| crystal | theory | remark | p-SBH [eV] |
|---|---|---|---|
| largely disordered LuMo/amorphous Al2O3, with 2 interfacial O atoms per nm² | r²SCAN with HSE06 band edges | a learned potential made the glass; doubtful | 5.228 |